{"formula": "unsupported (110) nanosheet comprising 8 cationic layers of m-Hf0.5Zr0.5O2 (P21/c)", "case": "alternating Hf and Zr planes, 1 HCl adsorbed per 38 Å² cell on each surface", "xc": "r2SCAN+rVV10", "remark": "not checked against measurements; sensitive to the arrangement of H", "effective coordination number in cation layer 7 (counted from the face with the higher vacuum level)": 6.8, "effective coordination number in cation layer 8 (counted from the face with the higher vacuum level)": 5.9}
{"formula": "slab model of the orthorhombic Pca21 HfO2 (011) surface (free-standing, 8 cation layers)", "case": "without surface passivation, polar axis along [001]", "xc": "r2SCAN+rVV10", "remark": "not checked against measurements; it may have no barrier to the lower form; only metastable", "effective coordination number in cation layer 7 (counted from the polarization's positive face)": 6.2, "effective coordination number in cation layer 8 (counted from the polarization's positive face)": 5.2}